First-principles data

Calculations on intermetallic Li$_{2}$SrGa$_{2}$ in #139 with SCAN yield an electronic density of states near the Fermi level (within about 0.2 eV) of 0.295 states/eV per atom. With LDA (VWN), we obtain for CuN2 in Cmcm (at 20 GPa) an electronic density of states near the Fermi level (within about 0.2 eV) of 0.432 states/eV per atom. Calculations on CsCuVN₂ in P4̄m2, tetragonal with LDA yield an electronic density of states near the Fermi level (within about 0.2 eV) of 0.476 states/eV per atom and a spin polarization near the Fermi level of -2.07 %. With r2SCAN, we obtain for RuAs in P63mc an electronic density of states near the Fermi level (within about 0.2 eV) of 0.574 states/eV per atom, a mean Fermi velocity ⟨v$_{F}$⟩ of 5.232 10⁵ m/s and a total energy with respect to the Pnma structure of 419.9 meV atom⁻¹. With rVV10, we obtain for ScBN$_{2}$ in #51 (using the AlBN$_{2}$ cell parameters) an electronic density of states near the Fermi level (within about 0.2 eV) of 0.182 states/eV per atom. Calculations on TiNbCN in #156 with PBEsol yield an electronic density of states near the Fermi level (within about 0.2 eV) of 0.575 states/eV per atom. With PBEsol, we obtain for ordered Sb$_{0.5}$P$_{1.5}$Ga in #44 (at p = 8 GPa) an electronic density of states near the Fermi level (within about 0.2 eV) of 0.375 states/eV per atom. With TPSS, we obtain for RuVO4 in Cmmm an electronic density of states near the Fermi level (within about 0.2 eV) of 0.546 states/eV per atom. Calculations on intermetallic Ti$_{2}$Ag in #139 ((001)-plane biaxial strain: +2%) with PBE yield an electronic density of states near the Fermi level (within about 0.2 eV) of 0.566 states/eV per atom and a mean Fermi velocity ⟨v$_{F}$⟩ of 3.733 10⁵ m/s. With LDA+SOC, we obtain for intermetallic HgIn in #166 ((0001)-plane biaxial strain: -2.4%) an electronic density of states near the Fermi level (within about 0.2 eV) of 0.399 states/eV per atom and a mean Fermi velocity ⟨v$_{F}$⟩ of 12.61 10⁵ m/s. With WC, we obtain for intermetallic MgCu$_{2}$ in #139 (uniaxial [100] strain of -3%) an electronic density of states near the Fermi level (within about 0.2 eV) of 0.311 states/eV per atom, a mean Fermi velocity ⟨v$_{F}$⟩ of 10.44 10⁵ m/s and a longitudinal stress in uniaxial tension (+) or compression (−) of -1.154 GPa. With PBEsol, we obtain for Zr2CS MAX phase in P63/mmc (at 5 GPa) an electronic density of states near the Fermi level (within about 0.2 eV) of 0.188 states/eV per atom. With WC, we obtain for the hafnium tungsten oxide HfWO$_{4}$ in #123 (uniaxial [001] strain of -1.5%) an electronic density of states near the Fermi level (within about 0.2 eV) of 0.608 states/eV per atom. With r2SCAN, we obtain for HfSi$_{3}$C$_{2}$Ge$_{2}$ in #156 (at p = 12 GPa) an electronic density of states near the Fermi level (within about 0.2 eV) of 0.375 states/eV per atom. With PBEsol, we obtain for AuBiSSe in #160 an electronic density of states near the Fermi level (within about 0.2 eV) of 0.214 states/eV per atom and a mean Fermi velocity ⟨v$_{F}$⟩ of 6.066 10⁵ m/s. Calculations on the titanium tungsten silicide TiWSi$_{4}$ in #38 with r2SCAN yield an electronic density of states near the Fermi level (within about 0.2 eV) of 0.531 states/eV per atom.